Relaxed structures from a DFT study of the aqueous oxidation of the Ge-H bond of Ge(GeH3)3-H (a cluster model of germanium) by H2SO5; 3 further explicit waters, its parts already together, one-step oxidation

They can include metastable forms and fragments. Learned potentials proposed many of the starting structures.

The reactants' complex (4 Ge, 18 H, 8 O and 1 S atoms, singlet), relaxed in B3LYP-D4 in a continuum of water:
31
pbc="F F F"
Ge 2.053 2.792 0.676
Ge -0.12 2.775 -0.437
Ge -1.82 1.513 0.775
Ge 0.056 1.971 -2.735
H -0.606 4.245 -0.506
O 1.025 -0.7 2.184
O 1.085 -0.404 0.778
S 2.227 -1.352 0.031
O 3.48 -1.111 0.708
O 1.749 -2.73 0.193
O 2.109 -0.832 -1.313
O -1.388 -1.99 2.267
O -1.759 -1.84 -1.89
O -0.807 -3.2 0.041
H 2.593 4.241 0.724
H 1.958 2.28 2.127
H 3.085 1.938 -0.083
H -1.934 0.071 0.245
H -1.505 1.443 2.284
H -3.203 2.184 0.61
H -0.957 2.695 -3.65
H 1.471 2.207 -3.306
H -0.236 0.459 -2.822
H -1.446 -2.171 -2.748
H -2.118 -1.351 2.203
H 0.153 -1.175 2.253
H -1.585 -2.547 3.038
H -1.438 -0.923 -1.842
H -1.191 -2.65 -0.747
H -1.127 -2.769 0.903
H 0.195 -3.067 0.039

The products' complex (4 Ge, 18 H, 8 O and 1 S atoms, singlet), relaxed in B3LYP-D4 in a continuum of water:
31
pbc="F F F"
Ge 0.688 0.307 -3.878
Ge 0.436 -0.846 -1.737
Ge 2.43 -2.037 -0.963
Ge -1.64 -2.098 -1.451
H 0.906 -0.563 1.953
O 0.247 -1.161 2.384
O 0.113 0.603 -0.52
S 1.269 1.48 0.103
O 2.181 1.817 -0.981
O 0.579 2.642 0.668
O 1.898 0.645 1.135
O -0.365 2.6 3.234
O -2.459 0.992 0.427
O -1.693 0.451 2.812
H 2.164 0.655 -4.144
H 0.172 -0.602 -5.01
H -0.147 1.601 -3.842
H 2.631 -3.212 -1.943
H 3.671 -1.129 -1.007
H 2.23 -2.594 0.457
H -1.77 -2.562 0.011
H -1.6 -3.323 -2.382
H -2.849 -1.215 -1.816
H 0.677 -1.481 3.192
H -1.214 1.327 3.059
H -0.906 3.392 3.375
H 0.015 2.697 2.326
H -1.589 0.879 -0.021
H -3.053 0.356 0
H -0.94 -0.243 2.685
H -2.083 0.619 1.876

The products' complex (4 Ge, 18 H, 8 O and 1 S atoms, singlet), relaxed in B3LYP-D4 in a continuum of water:
31
pbc="F F F"
Ge 0.443 -1.178 -3.643
Ge -0.196 -1.289 -1.283
Ge 1.598 -1.694 0.327
Ge -2.238 -2.575 -0.897
H 0.116 2.731 1.313
O 0.598 2.641 2.198
O -0.83 0.462 -0.813
S -0.088 1.797 -1.195
O -0.521 2.168 -2.532
O -0.529 2.757 -0.169
O 1.349 1.512 -1.116
O 2.817 1.806 1.21
O -2.479 0.402 1.456
O -0.61 0.745 3.35
H 1.649 -0.246 -3.851
H 0.821 -2.609 -4.074
H -0.748 -0.69 -4.488
H 1.7 -3.211 0.578
H 2.949 -1.175 -0.194
H 1.245 -0.983 1.647
H -2.581 -2.615 0.604
H -2.006 -4.011 -1.404
H -3.405 -1.937 -1.673
H 0.124 1.859 2.707
H 3.085 0.937 1.551
H 1.535 2.313 1.937
H 2.403 1.621 0.334
H -1.947 0.438 0.631
H -2.889 -0.477 1.446
H -0.035 -0.037 3.352
H -1.329 0.539 2.689
